Calculated properties

Within DFT (PBE), vacancy-ordered double perovskite Rb2WCl6 in Fm-3m is found to have a bulk modulus of 10 GPa.
Within MACE-MPA-0 (machine-learned potential), NiAg in P63/mmc is found to have a bulk modulus of 119 GPa.
Within MACE-MPA-0 (machine-learned potential), barium osmium gallium oxide (Ba2OsGaO6) in Fm-3m (remark: not the ground state) is found to have a bulk modulus of 133 GPa.
Within DFT (PBEsol), Ti2N2O in Cmc2_1 is found to have a bulk modulus of 102 GPa.
In the lab, GaAs (zincblende, F-43m) shows a bulk modulus of 75.5 GPa (300 K). Within PBE+D3(BJ), wurtzite gallium(III) arsenide is found to have a bulk modulus of 68 GPa.
When HfS2 (P-3m1) is measured, the bulk modulus is 31.9 GPa. HfS2 (hafnium disulphide) in P6_3mc was studied in DFT-LDA, where its bulk modulus equals 46 GPa.
Hg6S5Se in P3m1 was studied in Stillinger-Weber (force field), where its bulk modulus equals 65 GPa.
Within MACE-MPA-0 (machine-learned potential), the Ti-Pt-Cu compound Ti2PtCu in P4mm is found to have a bulk modulus of 152 GPa.
Within DFT-LDA, ordered ZnSe0.25Te0.75 in Pmm2 is found to have a bulk modulus of 59 GPa.
Measurements on GaP (zincblende, F-43m) find a bulk modulus of 88 GPa. Within GFN1-xTB (tight binding), wurtzite gallium(III) phosphide in P6_3mc is found to have a bulk modulus of 69 GPa.
Ge3N2P2 in P2_1/m was studied in PET-OMat-S (machine-learned potential), where its bulk modulus equals 76 GPa.
TiSiC2 in P3m1 was studied in PET-MAD-S 1.6 (machine-learned potential), where its bulk modulus equals 183 GPa.
Within r2SCAN meta-GGA, cubic Laves phase SrPd2 in Fd-3m is found to have a bulk modulus of 91 GPa.
Cd5HgS5Se in P31m was studied in r2SCAN meta-GGA, where its bulk modulus equals 58 GPa.
Within SevenNet-l3i5 (machine-learned potential), platinum palladium iridium silicide (PtPd2IrSi4) in Pm is found to have a bulk modulus of 164 GPa.
Within optB88-vdW, 1T-platinum diselenide is found to have a bulk modulus of 49 GPa.